First-principles data

MgPdAuSn (F$\bar{4}$3m); DFT (r2SCAN); CIE L* 82; redness (a*) -1; b* value -2; CIELAB chroma C* 2
AuZrF6 (P-1); r2SCAN+rVV10; electron effective mass parallel to the layers 22 m0; DOS effective mass m$_{d}$* of the conduction band 23 m0; effective conduction band density of states (300 K) 2.7e+21 cm^-3; energy of the next same-spin conduction band above the lowest conduction band 2.40 eV; hole effective mass m$_{h}$* 38 m0; in-plane hole effective mass m*$_{h}$,∥ 28 m0
BiCuIrO$_{6}$ (Pc); r2SCAN+U; energy above hull (E$_{hull}$) 29 meV per atom; ρ 8.81 g/cm³; formation enthalpy with spin-orbit coupling -0.869 eV per atom
CoFe2F8 (I-42m); hybrid DFT (HSE06); calculated E$_{g}$^dir 3.35 eV